Calculated properties

## NbIrZn in Cmcm
r2SCAN results
mean density of states in a window of roughly ±0.2 eV centred on EF: 0.452 states/eV per atom

## Ti₂Pt₂Ni₂InAl in P-4m2
r2SCAN results
mean density of states in a window of roughly ±0.2 eV centred on EF: 0.754 states/eV per atom